DFT results

crystal; system; method; remark; monolayer height, measured from the uncoated surface's highest atom to the molecules' highest atom with H omitted [Å]
clean Au(111) single-crystal surface; ordered monolayer of the phosphonic acid C6H7O3P (R-PO(OH)2 → RPO3H* + ½ H2, R = phenyl), coverage 4.58 molecules nm⁻², 2 per surface cell; rev-vdW-DF2; "this kind of calculation missed its lab check; without the herringbone reconstruction"; 7.3